First-principles data

[Co(C3H4N2)(H2O)5]3+ in water, octahedral, singlet, ligand bound by 1 ring N, protonated at ring N; ligand, in any protonation state: pyrazole / B3LYP-D4/C-PCM with no outer waters / highest normal-mode frequency (harmonic): 3763 cm-1
wurtzite GaN with Ca on 16.7% of the cation sites and Ti on 16.7% of the cation sites, (0001) film at 0% biaxial strain, one quasi-random Ga32Ca8Ti8N48 cell / LDA (remark: not checked against measurements) / unit-cell edge length a: 3.270 Å / c lattice parameter: 5.194 Å
anatase TiO2 (I4_1/amd), Cu_Ti, charge -2, spin 1/2, about C2v symmetry, nucleus: Ti with 6 O at 1.85 to 2.01 Å, 3.72 Å from the atom with the most spin, mean of 2 alike / PBEsol on HSE06 geometries / spin density integrated over the atom's Voronoi cell: 0.014 electrons
interstitial H in amorphous InGaZnO4 of low density (5.24 g/cm³), mean over sites / HISS (remark: a learned potential made the glass; not checked against measurements) / lowest single-hop barrier, charge +1, proton hopping to another O: 0.78 eV